First-principles data

Crystal; System; Method; Remark; O 1s XPS binding energy shift vs. the mean over O atoms in the defect-free film [eV]
non-crystalline InGaZnO4; "O atom (neighbours Ga at 1.84 Å (which has 4 O), Ga at 1.88 Å (4 O), In at 2.29 Å (6 O), Zn at 2.39 Å (5 O); 3.27 Å from the defect) at interstitial H (charge -1; as H on metal; nearest metals Ga at 1.5 Å, Zn at 2.3 Å, Ga at 2.5 Å, Ga at 2.9 Å and Zn at 3.0 Å)"; r2SCAN ΔSCF; "not checked against measurements; a learned potential made the glass; the structure isn't a minimum in HSE06; usually not the lowest form at this charge; without the cell's charged background, about 0.2 eV higher per unit of positive charge"; 0.24